S8Sn3Te (R-3m) was studied in r²SCAN+rVV10, where its in-plane electron effective mass m*_ab equals 0.38 m_e and its effective electron mass in the c direction equals 0.62 m_e.
Within r²SCAN+rVV10, BrCs2I5Pa (I4mm) is found to have an in-plane electron effective mass m*_ab of 22 m_e and an effective electron mass in the c direction of 12 m_e.
Ba3CaO9Pu2 (P-3m1) was studied in r²SCAN, where its in-plane electron effective mass m*_ab equals 19 m_e.
Within r²SCAN+rVV10, Bi2CsNaPt (Cmcm) is found to have a m_e*[100] of 0.094 m_e, an effective electron mass in the c direction of 0.73 m_e and an electron effective mass along the b axis of 5.3 m_e.
Within r²SCAN+rVV10, HoTe2O5Cl (P-1) is found to have a m_e* at 8° from [110] of 0.53 m_e, a m_e* at 4° from [1−10] of 0.93 m_e and an electron effective mass at 7° from the c axis of 2.5 m_e.
Ca4Fe3CrO10 (P21/c) was studied in r²SCAN+U, where its electron effective mass along the b axis equals 11 m_e and its m_e*[100] equals 18 m_e.
Within r²SCAN+rVV10, HHgI (C2) is found to have an electron effective mass along the b axis of 0.50 m_e, an effective electron mass along a* of 0.69 m_e and an effective electron mass in the c direction of 3.4 m_e.
Within r²SCAN+rVV10, AuBi2Cs5 (R-3m) is found to have an in-plane electron effective mass m*_ab of 0.22 m_e and an effective electron mass in the c direction of 0.20 m_e.
LaNaO12Sr2Ti4 (P-42m) was studied in r²SCAN, where its in-plane electron effective mass m*_ab equals 1.1 m_e and its effective electron mass in the c direction equals 0.53 m_e.
SrIr4Ga2Ge4 (I-42m) was studied in r²SCAN, where its in-plane electron effective mass m*_ab equals 0.70 m_e and its effective electron mass in the c direction equals 0.59 m_e.
Within r²SCAN+rVV10, C13H10CrO5S (P-1) is found to have an electron effective mass m_e* at 7° from a of 4.5 m_e and a m_e* at 11° from [01−1] of 21 m_e.
Within r²SCAN, AlKO8Pt3 (Cm) is found to have an electron effective mass at 5° from the c axis of 2.7 m_e, an electron effective mass along the b axis of 4.5 m_e and an electron effective mass at 5° from the normal to the bc plane of 11 m_e.
Within r²SCAN+rVV10, AuBr8Na6 (I4/mmm) is found to have an in-plane electron effective mass m*_ab of 42 m_e.
Within r²SCAN, AcCsO3Pd (C2/m) is found to have an electron effective mass along the b axis of 0.17 m_e, an electron effective mass m_e* at 6° from a of 1.8 m_e and a m_e* (6° from c*) of 19 m_e.
Within r²SCAN+U, Mn2O3 (R-3) is found to have an in-plane electron effective mass m*_ab of 2.9 m_e and an effective electron mass in the c direction of 17 m_e.
Bi2Li3PuSe6 (C2/m) was studied in r²SCAN, where its electron effective mass along the b axis equals 9.0 m_e, its m_e*[100] equals 10 m_e and its effective electron mass along c* equals 49 m_e.
Within r²SCAN, AuLaO (P4/nmm) is found to have an in-plane electron effective mass m*_ab of 0.19 m_e and an effective electron mass in the c direction of 18 m_e.
Within r²SCAN, P2Pt (Pnnm) is found to have an electron effective mass along the b axis of 0.28 m_e, an effective electron mass in the c direction of 0.31 m_e and a m_e*[100] of 0.33 m_e.
LiBH4 (Pnma) was studied in r²SCAN, where its electron effective mass along the b axis equals 0.91 m_e, its m_e*[100] equals 1.6 m_e and its effective electron mass in the c direction equals 2.9 m_e.
BaMoO6Pd (P312) was studied in r²SCAN, where its in-plane electron effective mass m*_ab equals 2.3 m_e.
C14H12O2Se (C2/c) was studied in r²SCAN+rVV10, where its electron effective mass m_e* at 9° from a equals 2.7 m_e, its electron effective mass along the b axis equals 3.6 m_e and its m_e* (9° from c*) equals 12 m_e.
Within r²SCAN, AgScSnS3 (Cmcm) is found to have an electron effective mass along the b axis of 0.53 m_e, a m_e*[100] of 0.56 m_e and an effective electron mass in the c direction of 0.91 m_e.
Within r²SCAN, Ba2F5O2V (P-1) is found to have a conduction-band effective mass at 13° to the b direction of 27 m_e.
O4VW (I41md) was studied in r²SCAN+U, where its in-plane electron effective mass m*_ab equals 1.5 m_e and its effective electron mass in the c direction equals 6.0 m_e.
Within r²SCAN+rVV10, Li3VSe2S2 (Cmm2) is found to have a m_e*[100] of 2.5 m_e, an effective electron mass in the c direction of 2.5 m_e and an electron effective mass along the b axis of 2.6 m_e.
Bi8K2Se13 (C2/m) was studied in r²SCAN+rVV10, where its electron effective mass along the b axis equals 0.11 m_e, its electron effective mass at 2° from the normal to the bc plane equals 0.20 m_e and its electron effective mass at 2° from the c axis equals 1.4 m_e.
Within r²SCAN, Cr2NaO8Pa (I-4m2) is found to have an effective electron mass in the c direction of 1.1 m_e.
As2S5Sr2 (Pca21) was studied in r²SCAN, where its electron effective mass along the b axis equals 0.32 m_e, its effective electron mass in the c direction equals 0.46 m_e and its m_e*[100] equals 0.46 m_e.
CuFeMnO4 (P4122) was studied in r²SCAN+U, where its in-plane electron effective mass m*_ab equals 4.5 m_e and its effective electron mass in the c direction equals 0.98 m_e.
Within r²SCAN+rVV10, Br10RhY6 (P-1) is found to have a m_e* at 15° from [01−1] of 5.1 m_e, an electron effective mass m_e* at 22° from a of 8.1 m_e and a m_e* at 14° from [111] of 15 m_e.
Within r²SCAN+rVV10, Br2Cl4Pu (C2/m) is found to have an electron effective mass along the b axis of 5.4 m_e, a m_e* (15° from c*) of 11 m_e and an electron effective mass m_e* at 15° from a of 37 m_e.
Within r²SCAN, CuSSe2TlZr (Cmcm) is found to have a m_e*[100] of 0.27 m_e, an effective electron mass in the c direction of 1.8 m_e and an electron effective mass along the b axis of 2.1 m_e.